Calculated properties

Compound & System & Functional & Remark & O 1s XPS binding energy shift (initial-state approximation) referenced to the mean of all O sites in the defect-free film [eV] & Change in the atom's initial-state O 1s binding energy on introducing the defect [eV] \\
\hline
non-crystalline InGaZnO$_{4}$ formed by cooling at 3 kelvin per picosecond & O atom (bonded to 1 In, 1 Ga and 1 Zn; 2.75 Å from the defect) at interstitial H (charge -1; as a hydroxyl; nearest metals Zn at 2.2 Å, In at 2.6 Å, Ga at 2.6 Å, In at 2.7 Å and In at 2.8 Å) & DFT (r2SCAN) & not checked against measurements; a learned potential made the glass; metals trap two of the electrons, and in HSE06 such forms are almost never as stable as charge +1; includes a lasting rearrangement of the glass; without the cell's charged background, about 0.2 eV higher per unit of positive charge; with the core hole its sign may differ & -0.40 & -0.10 \\